Simulation summary

An O atom (bonded to 2 In and 2 Ga at 1.88 to 2.27 Å) in amorphous In-Ga oxide (In:Ga = 1:2) (defect-free, quenched sample 4) was studied in r2SCAN meta-GGA (remark: such values missed their lab check; a learned potential made the glass), where its ¹⁷O NMR quadrupolar coupling parameter C_Q equals 1.75 MHz and its ηQ equals 0.26.
Within LAK on r2SCAN geometries, an O atom (bonded to 2 In and 1 Zn; to 3 In and 1 Zn without the defect; 3.60 Å from the defect) at interstitial H (charge -1; as a hydroxyl; nearest metals Zn at 2.4 Å, Zn at 2.5 Å, Zn at 2.6 Å, Zn at 2.8 Å and In at 3.3 Å) in amorphous indium-zinc oxide (1:1 In:Zn) (remark: such values missed their lab check; a learned potential made the glass; it may ionize in a larger cell; metals trap two of the electrons, and in HSE06 such forms are almost never as stable as charge +1; the sign means little, as η is near 1) is found to have a ¹⁷O NMR quadrupolar coupling parameter C_Q of -3.52 MHz.
An O atom (bonded to 2 In and 2 Zn; 3.90 Å from the defect) at an O vacancy (charge 0; the missing O was bonded to 3 In; nearest metals In at 1.8 Å, In at 1.9 Å, In at 2.2 Å, Zn at 3.4 Å and Zn at 3.5 Å) in amorphous indium-zinc oxide (5:1 In:Zn) was studied in HSE06 on r2SCAN geometries (remark: such values missed their lab check; a learned potential made the glass; it may ionize in a larger cell; includes a lasting rearrangement of the glass), where its ¹⁷O NMR quadrupolar coupling parameter C_Q equals 3.64 MHz.
Within HSE06 on r2SCAN geometries, an O atom (bonded to 2 In, 1 Ga and 1 Zn; to 1 In, 1 Ga and 1 Zn without the defect; 2.54 Å from the defect) at interstitial H (charge -1; as H on metal; nearest metals Zn at 1.7 Å, Zn at 1.8 Å, In at 3.0 Å, Ga at 3.0 Å and In at 3.2 Å) in amorphous phase of In-Ga-Zn-O with 2:1:2 cation stoichiometry (remark: such values missed their lab check; a learned potential made the glass; usually not the lowest form at this charge) is found to have a ¹⁷O NMR quadrupolar coupling parameter C_Q of -3.46 MHz.
An O atom (bonded to 2 In and 1 Ga at 1.83 to 2.09 Å) in amorphous phase of In-Ga-Zn-O with 2:1:3 cation stoichiometry (pristine, quenched model 7) was studied in r2SCAN meta-GGA (remark: such values missed their lab check; a learned potential made the glass), where its ¹⁷O NMR quadrupolar coupling parameter C_Q equals 3.95 MHz and its ηQ equals 0.46.
An O atom (bonded to 2 In and 2 Zn at 1.97 to 2.25 Å) in amorphous indium-zinc oxide (1:2 In:Zn) (pristine, quenched model 6) was studied in HSE06 on r2SCAN geometries (remark: such values missed their lab check; a learned potential made the glass), where its ¹⁷O NMR quadrupolar coupling parameter C_Q equals 5.82 MHz.
An O atom (bonded to 2 In and 2 Zn; 3.28 Å from the defect) at an O vacancy with one H 2.5 Å away (charge -1; as H on metal; the missing O was bonded to 1 In and 3 Zn; the metals nearest to the vacant site are Zn at 1.5 Å, Zn at 1.7 Å, In at 2.1 Å, Zn at 2.1 Å and Zn at 3.1 Å) in amorphous indium-zinc oxide (1:3 In:Zn) was studied in r2SCAN meta-GGA (remark: such values missed their lab check; a learned potential made the glass; it may ionize in a larger cell; metals trap two of the electrons, and in HSE06 such forms are almost never as stable as charge +1), where its ¹⁷O NMR quadrupolar coupling parameter C_Q equals -3.13 MHz and its ηQ equals 0.48.
An O atom (bonded to 2 Ga and 1 Zn; 2.90 Å from the defect) at interstitial H (charge -1; as H on metal; nearest metals Ga at 1.6 Å, Ga at 2.5 Å, Zn at 2.7 Å, Ga at 2.8 Å and Zn at 3.0 Å) in amorphous Ga-Zn oxide (Ga:Zn = 1:1) was studied in LAK on r2SCAN geometries (remark: such values missed their lab check; a learned potential made the glass; usually not the lowest form at this charge; includes a lasting rearrangement of the glass), where its ¹⁷O NMR quadrupolar coupling parameter C_Q equals 4.76 MHz.
Within HSE06 on r2SCAN geometries, an O atom (bonded to 4 Zn; 3.87 Å from the defect) at interstitial H (charge -1; as a hydroxyl; nearest metals Zn at 2.2 Å, Zn at 2.3 Å, Zn at 2.4 Å, Zn at 2.4 Å and Zn at 2.5 Å) in amorphous indium-zinc oxide (1:5 In:Zn) (remark: such values missed their lab check; a learned potential made the glass; metals trap two of the electrons, and in HSE06 such forms are almost never as stable as charge +1; includes a lasting rearrangement of the glass) is found to have a ¹⁷O NMR quadrupolar coupling parameter C_Q of 1.46 MHz.
An O atom (bonded to 3 Ga; 3.26 Å from the defect) at an O vacancy (charge 0; the missing O was bonded to 2 In, 1 Ga and 1 Zn; nearest metals Zn at 1.4 Å, In at 1.8 Å, In at 2.3 Å, Ga at 2.7 Å and Ga at 3.8 Å) in amorphous phase of In-Ga-Zn-O with 2:3:1 cation stoichiometry was studied in LAK on r2SCAN geometries (remark: such values missed their lab check; a learned potential made the glass), where its ¹⁷O NMR quadrupolar coupling parameter C_Q equals 5.26 MHz.
An O atom (bonded to 2 In and 1 Ga; 2.84 Å from the defect) at an O vacancy holding two H (charge +2; as one H on metal and a hydroxyl; the missing O was bonded to 1 In and 2 Ga; nearest metals Ga at 1.8 Å, Ga at 2.0 Å, In at 2.6 Å, In at 3.3 Å and In at 3.3 Å) in amorphous indium-gallium oxide (2:1 In:Ga) was studied in LAK on r2SCAN geometries (remark: such values missed their lab check; a learned potential made the glass; includes a lasting rearrangement of the glass), where its ¹⁷O NMR quadrupolar coupling parameter C_Q equals 2.93 MHz.
An O atom (bonded to 1 Ga and 2 Zn; 3.26 Å from the defect) at interstitial H (charge -1; as H on metal; nearest metals Ga at 1.7 Å, Zn at 1.8 Å, Ga at 2.8 Å, Ga at 3.0 Å and Ga at 3.1 Å) in amorphous phase of In-Ga-Zn-O with 1:4:1 cation stoichiometry was studied in LAK on r2SCAN geometries (remark: such values missed their lab check; a learned potential made the glass; usually not the lowest form at this charge), where its ¹⁷O NMR quadrupolar coupling parameter C_Q equals 4.30 MHz.
Within HSE06 on r2SCAN geometries, an O atom (bonded to 2 In and 1 Zn; 2.55 Å from the defect) at an O vacancy with one H 2.4 Å away (charge -1; as H on metal; the missing O was bonded to 2 In, 1 Ga and 1 Zn; the metals nearest to the vacant site are In at 1.5 Å, In at 1.8 Å, Zn at 2.6 Å, Ga at 2.9 Å and Zn at 3.7 Å) in amorphous In-Ga-Zn oxide (In:Ga:Zn = 5:1:3) (remark: such values missed their lab check; a learned potential made the glass; it may ionize in a larger cell; metals trap two of the electrons, and in HSE06 such forms are almost never as stable as charge +1) is found to have a ¹⁷O NMR quadrupolar coupling parameter C_Q of 5.31 MHz.
An O atom (of a hydroxyl; neighbours Ga at 2.03 Å (which has 3 O), Ga at 2.05 Å (5 O), Ga at 2.18 Å (5 O); H at 0.987 Å; 0.99 Å from the defect) at interstitial H (charge -1; as a hydroxyl; nearest metals Ga at 2.5 Å, Ga at 2.5 Å, Ga at 2.6 Å, Ga at 2.6 Å and Ga at 3.0 Å) in amorphous In-Ga oxide (In:Ga = 1:5) was studied in HSE06 on r2SCAN geometries (remark: such values missed their lab check; a learned potential made the glass; metals trap two of the electrons, and in HSE06 such forms are almost never as stable as charge +1), where its ¹⁷O NMR quadrupolar coupling parameter C_Q equals -4.42 MHz and its ηQ equals 0.25.
An O atom (bonded to 3 In and 1 Ga; 3.46 Å from the defect) at an O vacancy (charge 0; the missing O was bonded to 2 Ga and 1 Zn; nearest metals Ga at 1.5 Å, Ga at 1.7 Å, Zn at 2.1 Å, Ga at 3.2 Å and In at 3.5 Å) in amorphous phase of In-Ga-Zn-O with 10:1:1 cation stoichiometry was studied in HSE06 on r2SCAN geometries (remark: such values missed their lab check; a learned potential made the glass; it may ionize in a larger cell), where its ¹⁷O NMR quadrupolar coupling parameter C_Q equals 3.67 MHz.
An O atom (bonded to 2 In and 1 Ga at 1.83 to 2.35 Å) in amorphous phase of In-Ga-Zn-O with 3:1:1 cation stoichiometry (pristine, quenched model 7) was studied in HSE06 on r2SCAN geometries (remark: such values missed their lab check; a learned potential made the glass), where its ¹⁷O NMR quadrupolar coupling parameter C_Q equals 5.93 MHz.
Within LAK on r2SCAN geometries, an O atom (bonded to 3 In; 3.63 Å from the defect) at interstitial H (charge +1; as a hydroxyl; nearest metals In at 2.7 Å, In at 2.7 Å, In at 2.8 Å, In at 2.9 Å and In at 3.0 Å) in amorphous indium-gallium oxide (3:1 In:Ga) (remark: such values missed their lab check; a learned potential made the glass; includes a lasting rearrangement of the glass) is found to have a ¹⁷O NMR quadrupolar coupling parameter C_Q of 3.57 MHz.
Within r2SCAN meta-GGA, an O atom (bonded to 3 In and 1 Ga; 3.57 Å from the defect) at an O vacancy holding one H (charge -1; as H on metal; the missing O was bonded to 1 In and 2 Zn; nearest metals Zn at 1.7 Å, Zn at 1.9 Å, In at 2.3 Å, Ga at 3.3 Å and Ga at 3.7 Å) in amorphous phase of In-Ga-Zn-O with 1:2:1 cation stoichiometry (remark: such values missed their lab check; a learned potential made the glass; metals trap two of the electrons, and in HSE06 such forms are almost never as stable as charge +1) is found to have a ¹⁷O NMR quadrupolar coupling parameter C_Q of 1.85 MHz and a ηQ of 0.21.
Within LAK on r2SCAN geometries, an O atom (bonded to 2 Ga and 1 Zn; 2.37 Å from the defect) at an O vacancy holding two H (charge +2; as one H on metal and a hydroxyl; the missing O was bonded to 2 In and 1 Ga; nearest metals In at 2.0 Å, In at 2.1 Å, Ga at 2.8 Å, Ga at 3.0 Å and Ga at 3.4 Å) in amorphous phase of In-Ga-Zn-O with 3:2:1 cation stoichiometry (remark: such values missed their lab check; a learned potential made the glass) is found to have a ¹⁷O NMR quadrupolar coupling parameter C_Q of 5.31 MHz.
Within r2SCAN meta-GGA, an O atom (of a hydroxyl; neighbours Ga at 1.96 Å (which has 5 O), Zn at 2.11 Å (5 O); H at 0.981 Å; 0.98 Å from the defect) at interstitial H (charge -1; as a hydroxyl; nearest metals Ga at 2.5 Å, Zn at 2.7 Å, Ga at 2.8 Å, Zn at 2.9 Å and In at 2.9 Å) in amorphous phase of In-Ga-Zn-O with 1:3:6 cation stoichiometry (remark: such values missed their lab check; a learned potential made the glass; metals trap two of the electrons, and in HSE06 such forms are almost never as stable as charge +1; includes a lasting rearrangement of the glass) is found to have a ¹⁷O NMR quadrupolar coupling parameter C_Q of -4.82 MHz and a ηQ of 0.64.
Within LAK on r2SCAN geometries, an O atom (bonded to 1 In and 3 Zn; 3.63 Å from the defect) at an O vacancy with one H 2.7 Å away (charge -1; as H on metal; the missing O was bonded to 3 In and 1 Zn; the metals nearest to the vacant site are In at 1.5 Å, In at 2.1 Å, Zn at 2.2 Å, In at 2.4 Å and In at 3.7 Å) in amorphous In-Zn oxide (In:Zn = 2:1) (remark: such values missed their lab check; a learned potential made the glass; it may ionize in a larger cell; metals trap two of the electrons, and in HSE06 such forms are almost never as stable as charge +1) is found to have a ¹⁷O NMR quadrupolar coupling parameter C_Q of 2.45 MHz.
Within HSE06 on r2SCAN geometries, an O atom (bonded to 3 Ga; 2.93 Å from the defect) at an O vacancy holding one H (charge +1; as H on metal; the missing O was bonded to 3 Ga; nearest metals Ga at 1.7 Å, Ga at 2.3 Å, Ga at 2.5 Å, Ga at 2.9 Å and Ga at 3.3 Å) in amorphous gallium-zinc oxide (5:1 Ga:Zn) (remark: such values missed their lab check; a learned potential made the glass) is found to have a ¹⁷O NMR quadrupolar coupling parameter C_Q of 5.19 MHz.
An O atom (bonded to 3 In; 3.27 Å from the defect) at interstitial H (charge +1; as a hydroxyl; nearest metals Zn at 2.4 Å, Zn at 2.4 Å, In at 2.6 Å, Ga at 2.7 Å and In at 2.9 Å) in amorphous In-Ga-Zn oxide (In:Ga:Zn = 5:1:6) was studied in r2SCAN meta-GGA (remark: such values missed their lab check; a learned potential made the glass), where its ¹⁷O NMR quadrupolar coupling parameter C_Q equals 4.79 MHz and its ηQ equals 0.76.
An O atom (bonded to 3 Ga; 2.72 Å from the defect) at an O vacancy holding two H (charge +2; as one H on metal and a hydroxyl; the missing O was bonded to 3 Ga; nearest metals Ga at 1.8 Å, Ga at 1.9 Å, Ga at 2.3 Å, Ga at 3.0 Å and Ga at 3.7 Å) in amorphous Ga2O3 was studied in r2SCAN meta-GGA (remark: such values missed their lab check; a learned potential made the glass), where its ¹⁷O NMR quadrupolar coupling parameter C_Q equals 4.76 MHz and its ηQ equals 0.43.
An O atom (bonded to 4 In at 2.08 to 2.24 Å) in In2O3 with an amorphous structure (pristine, quenched model 7) was studied in HSE06 on r2SCAN geometries (remark: such values missed their lab check; a learned potential made the glass), where its ¹⁷O NMR quadrupolar coupling parameter C_Q equals 2.65 MHz.
Within HSE06 on r2SCAN geometries, an O atom (bonded to 4 Zn; 3.63 Å from the defect) at interstitial H (charge -1; as a hydroxyl; nearest metals Zn at 2.2 Å, Zn at 2.4 Å, Zn at 2.4 Å, Zn at 2.4 Å and Zn at 2.7 Å) in amorphous gallium-zinc oxide (1:2 Ga:Zn) (remark: such values missed their lab check; a learned potential made the glass; metals trap two of the electrons, and in HSE06 such forms are almost never as stable as charge +1; includes a lasting rearrangement of the glass) is found to have a ¹⁷O NMR quadrupolar coupling parameter C_Q of -2.13 MHz.
Within LAK on r2SCAN geometries, an O atom (bonded to 1 In, 1 Ga and 1 Zn; 2.95 Å from the defect) at an O vacancy holding one H (charge -1; as H on metal; the missing O was bonded to 2 Ga and 1 Zn; nearest metals Ga at 1.5 Å, Ga at 1.5 Å, Zn at 2.0 Å, Zn at 3.8 Å and In at 3.8 Å) in InGaZnO4 with an amorphous structure (remark: such values missed their lab check; a learned potential made the glass; metals trap two of the electrons, and in HSE06 such forms are almost never as stable as charge +1) is found to have a ¹⁷O NMR quadrupolar coupling parameter C_Q of 4.98 MHz.
Within HSE06 on r2SCAN geometries, an O atom (bonded to 2 Ga and 2 Zn; 3.72 Å from the defect) at an O vacancy holding two H (charge +2; as one H on metal and a hydroxyl; the missing O was bonded to 2 Ga and 1 Zn; nearest metals Zn at 1.7 Å, Ga at 1.8 Å, Ga at 3.1 Å, Ga at 3.3 Å and Ga at 3.3 Å) in amorphous gallium-zinc oxide (2:1 Ga:Zn) (remark: such values missed their lab check; a learned potential made the glass; includes a lasting rearrangement of the glass) is found to have a ¹⁷O NMR quadrupolar coupling parameter C_Q of 3.53 MHz.